Calculated properties

formula & system & functional & remark & result \\
\hline
a-InGaZnO (In:Ga:Zn = 3:1:1) & In atom (bonded to 6 O; 3.11 Å from the defect) at interstitial H (charge -1; as a hydroxyl; nearest metals Ga at 2.4 Å, In at 2.5 Å, In at 2.6 Å, Ga at 2.9 Å and In at 3.1 Å) & LAK on r²SCAN geometries & such values missed their lab check, which had only other elements; a learned potential made the glass; it may ionize in a larger cell; metals trap two of the electrons, and in HSE06 such forms are almost never as stable as charge +1; includes a lasting rearrangement of the glass & ¹¹⁵In C_Q 109 MHz \\
amorphous In-Ga mixed oxide with a molar In-to-Ga ratio of 1:5 & In atom (bonded to 5 O and 1 H; to 5 O without the defect; 2.26 Å from the defect) at an O vacancy holding one H (charge +1; as H on metal; the missing O was bonded to 1 In and 2 Ga; nearest metals Ga at 1.8 Å, In at 2.3 Å, Ga at 3.0 Å, Ga at 3.6 Å and Ga at 3.7 Å) & LAK on r²SCAN geometries & such values missed their lab check, which had only other elements; a learned potential made the glass; includes a lasting rearrangement of the glass & ¹¹⁵In C_Q -296 MHz \\
amorphous In-Zn mixed oxide with a molar In-to-Zn ratio of 2:1 & In atom (bonded to 6 O; 3.98 Å from the defect) at an O vacancy holding one H (charge +1; as H on metal; the missing O was bonded to 3 In; nearest metals In at 2.0 Å, In at 2.3 Å, In at 3.4 Å, In at 3.6 Å and In at 3.8 Å) & HSE06 on r²SCAN geometries & such values missed their lab check, which had only other elements; a learned potential made the glass; the sign means little, as η is near 1 & ¹¹⁵In C_Q 190 MHz \\
a-InGaZnO (In:Ga:Zn = 3:2:1) & In atom (with a share of the trapped electrons; neighbours O at 2.04, 2.08, 2.18 and 2.24 Å; H at 2.27 Å; nearest metal In at 2.97 Å; 2.27 Å from the defect) at an O vacancy holding one H (charge -1; as H on metal; the missing O was bonded to 1 In, 2 Ga and 1 Zn; nearest metals Ga at 1.8 Å, Ga at 2.2 Å, In at 2.5 Å, Ga at 3.0 Å and Zn at 3.2 Å) & LAK on r²SCAN geometries & such values missed their lab check, which had only other elements; a learned potential made the glass; it may ionize in a larger cell; metals trap two of the electrons, and in HSE06 such forms are almost never as stable as charge +1; includes a lasting rearrangement of the glass; the sign means little, as η is near 1 & ¹¹⁵In C_Q -330 MHz; asymmetry parameter of the nuclear quadrupole interaction 0.92 \\